compound, case, method, transition-state interatomic distance of the Si–Ge bond made in the reaction [Å], transition-state interatomic distance of the Cl–Ge bond made in the reaction [Å], d(Si–Cl) at the TS (bond cleaved) [Å], lower bound on ν_imag at the transition state [1/cm]
uncovered Ge(100)-p(2×2) with buckled surface dimers, "reaction SiH2Cl2 → SiH2Cl* + Cl* (dissociative adsorption), surface supercell of 1.28 nm²", r²SCAN+rVV10, 2.79, 2.55, 2.23, 95